{"formula": "slab model of the monoclinic HfO2 (-111) surface (P21/c, free-standing, 6 cation layers)", "case": "with 2 H2O taken up on each face, doped with 1 La for Hf and 1 interstitial H per 44 Å² cell, dopants in the middle layers", "xc": "r2SCAN+rVV10", "remark": "not checked against measurements", "doping reaction energy (reactants: H2O and hexagonal La2O3, by-product: monoclinic HfO2) [eV per La]": 0.978}
{"formula": "Cu substituting for Si at the coincidence interface of B20 CoSi(001) with Ti-terminated TiN(111)", "case": "solute on an Si site, 3.2 Å from the interface, 1.15 nm²/solute, 6:15 matched surface cells, rotated 0°, TiN strained by 1.5%/-2.4%", "xc": "r²SCAN", "remark": "not checked against measurements; an idealized interface, with no sites tried inside the TiN; r2SCAN probably overstates its magnetism; the host has moments that may be an artifact; the interface was relaxed in a higher electronic state", "solute segregation energy, referenced to a substitutional site in bulk CoSi (negative values favour segregation) [eV]": -0.37}
{"formula": "m-phase ZrO2(010) film between TiN(001) contacts with 5.5 added oxygen atoms per square nanometer", "case": "added F atom (bonded to 5 Ti at 2.12 to 2.54 Å; 2.4 Å into the electrode from the electrode's outer plane) at interstitial F (2.4 Å into the electrode from the electrode's outer plane) in a stack", "xc": "LAK ΔSCF on r2SCAN geometries", "remark": "atoms' shifts narrowly missed their lab check; one small model of the interface; includes a wider rearrangement of the stack; atoms move off their sites", "F 1s CEBE (zero at EF, scale calibrated to one measured line) [eV]": 686.16}
{"formula": "Ga2O3 with an amorphous structure", "case": "O atom (of a hydroxyl; neighbours Ga at 1.88 Å (which has 4 O), Ga at 1.93 Å (5 O); H at 0.979 Å; 0.98 Å from the defect) at an O vacancy holding two H (charge +2; as one H on metal and a hydroxyl; the missing O was bonded to 3 Ga; nearest metals Ga at 1.9 Å, Ga at 2.3 Å, Ga at 2.5 Å, Ga at 2.7 Å and Ga at 2.9 Å)", "xc": "r2SCAN ΔSCF", "remark": "a learned potential made the glass; without the cell's charged background, about 0.2 eV higher per unit of positive charge", "O 1s core-level binding energy shift relative to the O average in the defect-free film [eV]": 1.87}
{"formula": "m-HfO2", "case": "substitutional Pd impurity at the Hf site, charge +2, spin 1, about C1 symmetry, nucleus: O with 1 Pd at 2.00 Å and 2 Hf at 2.29 to 2.39 Å, with the most spin", "xc": "HSE06", "¹⁷O principal hyperfine coupling constant (smallest in magnitude) [MHz]": 28.2, "¹⁷O principal hyperfine coupling constant (middle by magnitude) [MHz]": 31.7, "principal component of A(¹⁷O) with the largest absolute value [MHz]": -155, "core spin-polarisation contribution to A_iso(¹⁷O) [MHz]": 56.9}
{"formula": "amorphous Ga-Zn-O with Ga:Zn = 2:1", "case": "O atom (neighbours Ga at 1.86 Å (which has 4 O), Ga at 1.89 Å (4 O), Ga at 1.95 Å (3 O); 3.18 Å from the defect) at an O vacancy (charge 0; the missing O was bonded to 2 Ga and 1 Zn; nearest metals Zn at 1.6 Å, Ga at 1.7 Å, Ga at 2.4 Å, Ga at 3.1 Å and Ga at 3.2 Å)", "xc": "LAK ΔSCF on r2SCAN geometries", "remark": "not checked against measurements; a learned potential made the glass", "O 1s core-level binding energy shift relative to the O average in the defect-free film [eV]": 0.08}
{"formula": "MgO", "sg": "Fm-3m", "case": "Na on Mg's site next to Na on Mg's site, charge 0, spin 1, about D2h symmetry, nucleus: Na with 6 O at 2.20 to 2.30 Å, part of the defect, 2.3 Å from the atom with the most spin, mean of 2 alike", "xc": "DD-PBE0 on HSE06 geometries", "remark": "HSE06, which gave the structure, may spread the hole too far", "²³Na nuclear quadrupole coupling constant [MHz]": -4.21, "atomic spin population (Voronoi partitioning) [electrons]": 0.011}
{"formula": "wurtzite ZnO", "case": "substitutional Ag impurity at the Zn site paired with an O vacancy, charge 0, spin 1/2, about Cs symmetry, nucleus: Ag with 3 O at 2.33 to 2.34 Å, part of the defect and with the most spin", "xc": "PBEsol on HSE06 geometries", "remark": "transition-metal guests' couplings missed their lab check; this charge is never the stable one", "¹⁰⁷Ag dipolar hyperfine coupling T (A∥ = a_iso + 2T) [MHz]": -8.91}
{"formula": "low-cristobalite SiO2(101) carrying 4.9 single (Q³) SiOH groups per 100 Å²", "case": "reaction La-O-H* + Zr(NMe2)4 → La-O-Zr(NMe2)3* + HNMe2 (next cycle's ligand exchange; following O-H* + LaCp3 → O-La(C5H5)2* + CpH and then O-La(C5H5)2* + H2O → O-La(C5H5)(OH)* + CpH and then O-La(C5H5)(OH)* + H2O → O-La(OH)2* + CpH; the grafted La is bonded to two O and two OH of the surface), periodic cell with a 1.63 nm² cross section", "xc": "r2SCAN+rVV10", "remark": "not checked against measurements; includes a rearrangement of the surface; other bonds change too; the starting surface has a lower form", "adsorption energy prior to reaction (negative values indicate binding) [eV]": -2.71}
{"formula": "aqueous-phase scission of the Si-O linkage by F⁻ in the Si(CH3)(OH)2-OSiH3 cluster representing a low-κ organosilicate dielectric", "case": "with 6 extra explicit water molecules and 1 M etchant, via an associative route", "xc": "ωB97M-V/SMD//B3LYP-D4", "remark": "this method missed its lab check", "electronic energy of the reactant complex relative to the isolated reactants [kJ mol⁻¹]": -65.4, "relative electronic energy of TS1 (Si–F bond forming, separated reactants = 0) [kJ mol⁻¹]": -26.9, "electronic energy of the adduct intermediate relative to the separated reactants [kJ mol⁻¹]": -39.1, "electronic energy change from the isolated reactants to transition state 2 (Si-O bond dissociation) [kJ mol⁻¹]": -13.7, "ΔEel(separated reactants → product complex) [kJ mol⁻¹]": -37.9}
{"formula": "a bilayer of GaSe-type Ga2SSe (Se-Ga-Ga-S from the bottom) on SnS2 in AbC AccA stacking", "case": "sites lettered from the bottom, anions in capitals, strained to a common lattice", "xc": "optB86b-vdW", "remark": "not checked against measurements", "vacuum-aligned VBM (upper-side vacuum) [eV]": -6.220, "conduction band edge Ec relative to the vacuum level on the upper side [eV]": -5.528}
{"formula": "rutile SnO2", "case": "substitutional Hg impurity at the Sn site, net spin moment: 2 μB for charge 0, 1 μB for charge -1", "xc": "HISS", "remark": "such values missed their lab check", "relaxation energy in charge state 0, from the equilibrium geometry of charge state -1 [eV]": 0.84, "Huang–Rhys factor on the q = 0 potential energy surface, starting from the q = -1 structure": 16, "1D effective phonon energy ħΩ, charge 0, 0/-1 CCD [meV]": 43, "relaxation energy in charge state -1, from the equilibrium geometry of charge state 0 [eV]": 0.89, "Huang–Rhys factor on the q = -1 potential energy surface, starting from the q = 0 structure": 18, "1D effective phonon energy ħΩ, charge -1, 0/-1 CCD [meV]": 43}
{"formula": "Mo", "sg": "Im-3m", "case": "gallium atoms randomly occupying molybdenum lattice sites, 12.0 for every 100 atomic sites of the perfect crystal", "xc": "PBEsol", "typical spacing from one gallium atom to the closest other gallium atom [angstrom]": 2.97, "typical distance d(Ga–Mo) to the closest Mo atom [angstrom]": 2.69, "typical spacing from one molybdenum atom to the closest other molybdenum atom [angstrom]": 2.65}
{"formula": "bare amorphous InGaZnO4", "case": "band of the umbrella of CH3 bonded to Ga (one mode per cell) at the reacting site before the step AlMe2* → AlMe* + Me* (earlier: AlMe3 monomer dissociates at its bond to Me), 1.2 nm² cell", "xc": "r2SCAN+rVV10", "remark": "such values missed their lab check in r2SCAN+rVV10; one small patch, and a learned potential made the glass", "harmonic vibrational frequency [cm-1]": 1223, "harmonic wavenumber with deuterium substituted for hydrogen [cm-1]": 950}
{"formula": "the reaction AlBr2* → AlBr* + Br* on W(110)", "xc": "harmonic transition-state theory on optB88-vdW//rev-vdW-DF2", "remark": "the same calculation in rev-vdW-DF2 missed its lab check on barriers", "300 °C reverse rate constant per site at unit coverages, log10(k/s⁻¹)": 9.3}
{"formula": "bare TiC(100)", "case": "ordered monolayer of the thiol C8H18S (R-SH → RS* + ½ H2, R = octyl), 3.57 molecules per nm², 1 per cell", "xc": "optB88-vdW on rev-vdW-DF2 geometries", "remark": "not checked against measurements", "energy of reaction per attached molecule starting from the unfunctionalised substrate and the gas (negative if downhill) [eV]": -1.73}